compound	system	method	remark	result
COOH* → COH* + O* on Ir(111)	-	harmonic transition-state theory on r2SCAN+rVV10//rev-vdW-DF2	the same calculation in rev-vdW-DF2 missed its lab check on barriers	log10 of the forward rate constant in s⁻¹ (200 °C) -6.3; log10 of the forward rate constant in s⁻¹ (300 °C) -2.9; log10 of the forward rate constant in s⁻¹ (400 °C) -0.5; log10 of the backward rate constant in s⁻¹ (300 °C, per site at unit coverages) -1.9
W (110), bare	reaction Ru(EtCp)2 → C14H17Ru* + H* (by C-H scission; Ru(EtCp)2 = bis(ethylcyclopentadienyl)ruthenium) at a full inhibitor layer of butanal (bound by butanal → C4H7O* + ½ H2; 4.0 per nm²), lateral cell area 1.48 nm², under 10 Pa of gas	transition-state theory on optB88-vdW//r2SCAN+rVV10	not checked against measurements; with estimated vibrations	Arrhenius activation energy of the reaction from the adsorbed state (250 °C) 2.04 eV; log10 of the rate constant of the reaction from the adsorbed state in s⁻¹ (250 °C) -7.0; log10 of the reverse rate constant in s⁻¹ (250 °C) 6.5; log10 of the reaction probability per collision (250 °C) -17.9